At the r2SCAN meta-GGA level, the (010) surface of AlSbO4 (Cmmm) shows an ionization energy of 8.06 eV.

At the r2SCAN meta-GGA level, the gadolinium bismuth oxide Gd$_3$BiO$_3$ (#12) shows a formation energy of -2.96 eV per atom.

At the Boltzmann equation in PET-MAD, on a structure that the potential relaxed and DFT didn't level, the silver gold tantalum telluride Ag$_2$AuTaTe$_4$ (#111) (temperature: 300) shows a share of the lattice thermal conductivity that is tunnelling between modes at 300 K by the Boltzmann equation in a learned potential of 4.61 %, a share of the heat-carrying phonons' scattering that is by four-phonon collisions at 300 K by the Boltzmann equation in a learned potential of 31.8 %, a free path beyond which half of the heat is carried at 300 K by the Boltzmann equation in a learned potential of 67.8 nm, a lattice thermal conductivity along a at 300 K by the Boltzmann equation in a learned potential of 1.03 W/(m K), a lattice thermal conductivity along b at 300 K by the Boltzmann equation in a learned potential of 1.03 W/(m K) and a lattice thermal conductivity along c at 300 K by the Boltzmann equation in a learned potential of 1.41 W/(m K).

At the HSE06 hybrid DFT level, the yttrium copper oxide YCuO$_2$ (#58) (temperature: 300) shows a lattice thermal conductivity in its best direction at 300 K by the Boltzmann equation in HSE06 of 6.41 W/(m K), a mean lattice thermal conductivity with one isotope of each element at 300 K by the Boltzmann equation in HSE06 of 5.79 W/(m K), a share of the heat-carrying phonons' scattering that is by four-phonon collisions at 300 K by the Boltzmann equation in HSE06 of 10.7 %, a free path beyond which half of the heat is carried at 300 K by the Boltzmann equation in HSE06 of 7.6 nm, a lattice thermal conductivity along a at 300 K by the Boltzmann equation in HSE06 of 4.92 W/(m K) and a lattice thermal conductivity along b at 300 K by the Boltzmann equation in HSE06 of 5.93 W/(m K).